Computed values

Q: What does at 1064 nm, r²SCAN carried to HSE06's gap by Miller's rule give for TlGeF$_{3}$ [P1] (wavelength: 1064)?
A: The highest phase-matchable effective SHG coefficient at 1064 nm is 3.11 pm/V, the phase-matched figure of merit d_eff²/n³ at 1064 nm is 1.77 pm²/V², the powder d$_{eff}$ (λ = 1064 nm) is 3.58 pm/V and the maximum SHG coefficient d for parallel pump and harmonic polarizations at 1064 nm is 7.78 pm/V.